Computed values

GaBAs2 (R3m)
functional: HSE06@PBE
calculated smallest direct gap: 0.889 eV

ordered In₀.₂₅Ga₀.₂₅Al₀.₅N (#6)
functional: HSE06@PBE
calculated bandgap: 2.88 eV

ordered Ge₀.₂₅Si₀.₇₅ (#63), +3% uniaxial strain parallel to [001]
functional: MACE-MPA-0 (machine-learned potential)
strain energy: 6.954 meV per atom
longitudinal stress in uniaxial tension (+) or compression (−): 3.476 GPa

ordered Hg₀.₅Zn₀.₅Se₀.₅Te₀.₅ (#156), +3% isotropic strain within the (112̄0) plane
functional: Stillinger-Weber (force field)
strain energy: 13.03 meV per atom
average of the two in-plane principal stresses (tension taken as positive): 2.442 GPa

CdTe (#156)
functional: LDA
calculated bandgap: 0.51 eV
measured: CdTe (β, F-43m): band gap 1.44 eV (300 K)

CuPt-type In₀.₅Ga₀.₅As, -2% isotropic strain within the (0001) plane
functional: PBEsol
average volume per atom: 24.7 Å^3/atom

InOBr (#59), +3% uniaxial strain parallel to [010]
functional: GW (G0W0 from PBE)
calculated smallest direct gap: 3.589 eV

corundum-type In2O3 (R-3c), +4.5% shear strain between [1-100] and [0001]
functional: r2SCAN
calculated smallest direct gap: 1.820 eV
measured: unstrained In2O3 (cubic, Ia-3): band gap 2.8 eV